Calculated properties

Compound & Case & Theory & Remark & Segregation energy from a substitutional site in bulk RuAl (negative if bound) [eV] \\
\hline
RuAl (CsCl prototype), Σ3 (111)[1$\bar{1}$0] symmetric tilt grain boundary, Si on Ru site & solute swapped for a Ru atom 2.6 Å from the plane of the boundary, one per 0.62 nm² of boundary area & r²SCAN & not checked against measurements & 0.29 \\